DFT results

When a neutral V<sub>Cu</sub> center in CaCu<sub>2</sub>Sb<sub>2</sub>O<sub>4</sub>Se<sub>2</sub> in I4/mmm (44-atom simulation cell) is calculated with rVV10 (remark: doubtful: it relaxed to a cell whose proportions differ from the given one's by over 8%), the density of states within about 0.4 eV of the Fermi energy is 0.470 states/eV per atom.
We ran r²SCAN on FeBi<sub>2</sub>O<sub>6</sub> in P4<sub>2</sub>/mnm and found that its density of states within about 0.4 eV of the Fermi energy is 0.339 states/eV per atom, its spin polarization P close to the Fermi level is 10.24 % and its highest spin moment of any atom is 2.438 μ_B.
We ran MS-B86bl on Sc<sub>2</sub>PdCu in P4/mmm (remark: doubtful: it includes the strain energy of another functional's geometry) and found that its formation enthalpy is -0.6 eV/atom.
When a Li<sub>Zn</sub> center in ScZr<sub>2</sub>Rh<sub>4</sub>Zn in R-3m (site fraction 1/4) is calculated with r²SCAN+rVV10+SOC (remark: doubtful: it includes the strain energy of another functional's geometry), the substitutional energy is 0.4 eV.